B trapped at a vacancy in Hf (space group P63/mmc) (vacancies in equilibrium, under 1 bar each of B2H6 and H2, if no compound forms) was studied in PBEsol on rescaled r²SCAN geometries (remark: not checked against measurements; a site further from the vacancy may bind it more), where its log10 of the solubility in B atoms per host atom (100 °C) equals -19.4, its log10 of the solubility in B atoms per host atom (400 °C) equals -8.1 and its log10 of the solubility in B atoms per host atom (800 °C) equals -2.8.
The boron interstitial (B_i) in Ti2CN (space group I41/amd, #141) (p(B2H6) = p(H2) = 1 bar, assuming no compound formation) was studied in RPBE on rescaled r²SCAN geometries (remark: not checked against measurements), where its log10 of the solubility in B atoms per host atom (100 °C) equals -38.5, its log10 of the solubility in B atoms per host atom (400 °C) equals -19.0 and its log10 of the solubility in B atoms per host atom (800 °C) equals -9.9.
Interstitial B in WC (space group P-6m2) (under 1 bar each of B2H6 and H2, if no compound forms) was studied in DFT-r2SCAN (remark: not checked against measurements; beyond the dilute limit, so only a formal value), where its log10 of the solubility in B atoms per host atom (400 °C) equals -1.1 and its log10 of the solubility in B atoms per host atom (800 °C) equals 1.1.
Within RPBE on rescaled r²SCAN geometries, interstitial B in Ni2Al3 (space group P-3m1) (B takes a site of Ni and pushes that atom out, under 1 bar each of B2H6 and H2, if no compound forms) (remark: not checked against measurements; the lowest interstitial has a host atom off its site, which may take a high barrier to reach; in the undisturbed crystal it would dissolve less, bind to vacancies more strongly and perhaps move faster) is found to have a log10 of the solubility in B atoms per host atom (100 °C) of -16.4 and a log10 of the solubility in B atoms per host atom (400 °C) of -6.3.